{"compound": "GdPt3", "space_group": "Pm-3m", "method": "PBE", "density [g/cm³]": 17.31, "energy above competing phases [meV/atom]": -34, "cohesive energy [eV/atom]": 6.02, "states at Fermi level [per eV per atom]": 0.77}
{"compound": "tetragonal MnV2O4", "space_group": "I41/a", "method": "r2SCAN+U", "density [g/cm³]": 4.72, "energy above competing phases [meV/atom]": -64, "experiment": "MnV2O4 (cubic spinel, Fd-3m): density 4.76 g/cm³ (pycnometry)"}
{"compound": "K3As7", "space_group": "P-3", "method": "r2SCAN+rVV10", "density [g/cm³]": 3.17, "cohesive energy [eV/atom]": 2.84}
{"compound": "Cs2SrI4", "space_group": "I-42d", "method": "r2SCAN+rVV10", "density [g/cm³]": 4.48, "energy above competing phases [meV/atom]": 50, "cohesive energy [eV/atom]": 3.16}
{"compound": "DyZnSb2", "space_group": "P4/nmm", "method": "r2SCAN", "density [g/cm³]": 8.01, "energy above competing phases [meV/atom]": 159, "states at Fermi level [per eV per atom]": 0.41}
{"compound": "Li2PtO3 (lithium platinate)", "space_group": "C2/m", "method": "PBE", "density [g/cm³]": 7.40, "energy above competing phases [meV/atom]": -131, "cohesive energy [eV/atom]": 4.36}
{"compound": "BaSeF", "space_group": "P21/c", "method": "r2SCAN+rVV10", "density [g/cm³]": 4.93, "energy above competing phases [meV/atom]": 100, "cohesive energy [eV/atom]": 4.78}
{"compound": "RbFeMoF6", "space_group": "I-4m2", "method": "r2SCAN+U", "density [g/cm³]": 4.08, "energy above competing phases [meV/atom]": 14}